Simulation summary

r2SCAN+rVV10 predicts that the (111) surface of (NH4)2C4O4 (C2/m) has an ionization potential of 5.96 eV.

DFT-r2SCAN gives orthorhombic Li2PO2N (Cmc21, orthorhombic) a calculated band gap of 6.53 eV.

r2SCAN+rVV10 predicts that orthorhombic HfIBr2 (Pmmn, orthorhombic) has a formation energy of -1.32 eV/atom.

DFT-r2SCAN predicts that cubic MgIn3Te4 (Pm-3m, cubic) has a density of 6.21 g/cm³, an energy above competing phases of 106 meV/atom, a cohesive energy of 2.77 eV/atom and a states at Fermi level of 0.39 per eV per atom.

DFT-r2SCAN predicts that monoclinic Y7Cr8O24 (Pm, monoclinic) (remark: the magnetic order is undecided) has a magnetic moment of 0.00 μB/atom.

DFT-r2SCAN gives the (001) surface of Ba4WO7 (P21) an ionization potential of 3.88 eV.

DFT-r2SCAN predicts that tetragonal MoIrPt2 (I4/mmm, tetragonal) (remark: the magnetic order is undecided) has a largest atomic moment of 0.36 μB, a magnetisation of 0.08 T, a size of the spin polarisation at Fermi level of 3 % and a lead of parallel spins over the best other order of 4 meV per magnetic atom.

DFT-r2SCAN predicts that monoclinic Ag2BeSiO4 (Pc, monoclinic) has a volume of 11.2 Å³/atom.